When the reaction O-H* + Ru(dmpd)2 → O-Ru(dmpd)* + Hdmpd (Ru(dmpd)2 = bis(2,4-dimethylpentadienyl)ruthenium) at a full inhibitor layer of bis(dimethylamino)dimethylsilane (bound by SiMe2(NMe2)2 + H* → SiC4H12N* + C2H7N; 2.1 per nm²), less one molecule per cell, on a-SiO2 (4.1 OH/nm²) (A = 1.45 nm², P = 10 Pa) is calculated with transition-state theory on r2SCAN+rVV10 (remark: not checked against measurements; one patch of a glass that a learned potential made; the reference layer relaxed to a lower form; the slab has a lower form; with estimated vibrations), the log10 of the net rate per site in s⁻¹ at 150 °C, ignoring competing reactions is -7.6, the log10 of the net rate per site in s⁻¹ at 250 °C, ignoring competing reactions is -6.2 and the log10 of the net rate per site in s⁻¹ at 350 °C, ignoring competing reactions is -5.4. When the reaction Mo(NMe2)3* + H2 → MoH(NMe2)2* + HNMe2 on amorphous Si3N4 with 4.3 NH2 and 4.3 NH per nm², carrying the product of N-H* + Mo(NMe2)4 → N-Mo(NMe2)3* + HNMe2 (A = 1.16 nm², P = 10 Pa) is calculated with transition-state theory on HSE06-D3(BJ)//r2SCAN+rVV10 (remark: not checked against measurements; a structure isn't fully relaxed; its edge-sharing tetrahedra may be unusually reactive; one patch of a glass that a learned potential made; the reference surface relaxed to a lower form; the slab has a lower form), the log10 of the net rate per site in s⁻¹ at 150 °C, ignoring competing reactions is -10.1, the log10 of the net rate per site in s⁻¹ at 250 °C, ignoring competing reactions is -7.7, the log10 of the net rate per site in s⁻¹ at 350 °C, ignoring competing reactions is -6.1 and the log10 of the net rate per site in s⁻¹ at 450 °C, ignoring competing reactions is -4.9. When the reaction [C4H7O]* + Ru(dmbd)(CO)3 → [C4H7O]Ru(dmbd)(CO)2* + CO (Ru(dmbd)(CO)3 = tricarbonyl(2,3-dimethylbutadiene)ruthenium) at a full inhibitor layer of butanal (bound by butanal → C4H7O* + ½ H2; 3.8 per nm²), less one molecule per cell, on clean Ru(0001) surface (A = 1.57 nm², P = 10 Pa) is calculated with transition-state theory on rev-vdW-DF2//r2SCAN+rVV10 (remark: not checked against measurements; a spectator ligand has slipped on or left its metal; with estimated vibrations), the log10 of the net rate per site in s⁻¹ at 150 °C, ignoring competing reactions is -5.3, the log10 of the net rate per site in s⁻¹ at 250 °C, ignoring competing reactions is -4.8 and the log10 of the net rate per site in s⁻¹ at 350 °C, ignoring competing reactions is -4.5.